Computed values

Ge<sub>3</sub>Si<sub>11</sub> (#8) was studied in r2SCAN, where its a equals 27.73 Å, its cell length b equals 3.879 Å and its cell parameter along the c axis equals 5.487 Å.